Computed values

1. TiNbO4 in Pmma, ε_[010] = -0.75%, uniaxial: r2SCAN energy relative to the unstrained cell 0.129 meV/atom, uniaxial stress, positive in tension -0.408 GPa
2. CuBi2S4, sheet: PBEsol density of states within about 0.2 eV of the Fermi level 0.551 states/eV per atom
3. dyscrasite (Ag3Sb) in Pmm2, uniaxial ε_[001] = +2%, ε⊥ = 0: r2SCAN density of states within about 0.2 eV of the Fermi level 0.281 states/eV per atom, mean Fermi velocity 9.306 10⁵ m/s, energy relative to the unstrained cell 2.352 meV/atom, uniaxial stress, positive in tension 1.848 GPa
4. Ge5Si3 in P3m1, +1.5% (0001) biaxial strain, out-of-plane dimension fixed: PET-MAD-S 1.6 (machine-learned potential) (remark: without LO-TO splitting) highest zone-center phonon 393 cm⁻¹